Calculated properties

formula; space group; case; method; remark; result
orthorhombic Tl2Pd3Se4; Fmmm, orthorhombic; (110)-oriented surface, 10.8 Å thick film; DFT (PBEsol); -; surface energy per unit area 0.62 J/m2
monoclinic HfTa2Nb2C5; C2/m, monoclinic; neutral Hf antisite on the Ta site, supercell size: 30 atoms; r2SCAN+SOC; -; N(E) within ~0.4 eV of EF 0.294 states/eV per atom
Sr3Ca5; Cmmm; -; DFT (r2SCAN); -; N(E) within ~0.4 eV of EF 1.116 states/eV per atom
MAX-phase Ti2GaC; -; (11-20)-oriented surface, 4.6 Å thick film; AM05; -; vacuum work function 3.24 eV
CoOsF6; R-3; -; CHGNet 0.3.0 (machine-learned potential); -; V/N 13.6 Å³ per atom
triclinic Pt4SSe5Te2; P1, triclinic; -; r2SCAN+rVV10; -; "lattice parameter a 3.796 Å; b-axis lattice constant 6.563 Å; lattice parameter c 11.04 Å"
In3AsS2; Immm; (010) surface, 11.1 Å film; DFT (r2SCAN); -; "average nearest-neighbor distance 2.707 Å; film thickness (nucleus to nucleus) 9.232 Å; smallest interatomic separation 2.650 Å"
La2YRhPd2Sn3; -; (010) film, about 13 Å thick ({10-10} on the underlying hexagonal axes), with Lu for the outermost La; SOGGA; -; vacuum work function 3.51 eV
cubic Co3AuN; Pm-3m, cubic; -; PET-OMat-S (machine-learned potential); -; V/N 11.3 Å³ per atom
tetragonal Co2WSi2; I4/mmm, tetragonal; (100)-oriented surface, 3.5 Å thick film; DFT (PBEsol); -; vacuum work function 4.68 eV
Cu3Au-type Ni3In; -; (311)-oriented surface, 5.6 Å thick film; DFT (r2SCAN); doubtful; surface energy per unit area 1.81 J/m2
Sc2PdAg; P4/mmm; (110) surface, 7.0 Å film; r2SCAN+D3(BJ)-ATM; doubtful: the k-mesh, or the interpolation on it, may be too coarse; N(E) within ~0.2 eV of EF 0.809 states/eV per atom